DFT results

alpha-PbF2 [Pnma]
functional: evGW@r2SCAN
theoretical minimum direct band gap: 7.333 eV
experiment: PbF2 (CaF2 type, Fm-3m): band gap = 5.0 eV (approximate)

ZrTiGe2O8 [I-4]
functional: optB88-vdW
theoretical minimum direct band gap: 2.745 eV

Ca2HfS4 [Pbam]
functional: mBEEF
theoretical minimum direct band gap: 1.933 eV

C2H6Mg [P21/c]
functional: HSE06+D3(BJ)
theoretical minimum direct band gap: 4.896 eV

CsLiSn4Cl10 [I422]
functional: HSE06@PBE
theoretical minimum direct band gap: 3.765 eV

orthorhombic CsPbBr3, -0.5% equibiaxial strain in (010)
functional: HSE06@PBE
theoretical minimum direct band gap: 3.776 eV

PbGeAl2F10 [C2]
functional: HSE
theoretical minimum direct band gap: 6.253 eV

Zn4SiGeO8 [C2/m]
functional: HSE
theoretical minimum direct band gap: 3.691 eV
optical transition energy (median): 12.65 eV

PS2 [P42nm]
functional: HSE06+D3(BJ)
theoretical minimum direct band gap: 1.075 eV

Li2Ga2Se3Te [C2]
functional: HSE
theoretical minimum direct band gap: 2.938 eV
hole effective mass m_h* harmonically averaged over directions: 0.456 m0

C9H5N [P-1]
functional: SCC-DFTB+LJ (tight binding)
theoretical minimum direct band gap: 3.727 eV

Cs2CuAuC4 [P4/mmm]
functional: r²SCAN
theoretical minimum direct band gap: 1.915 eV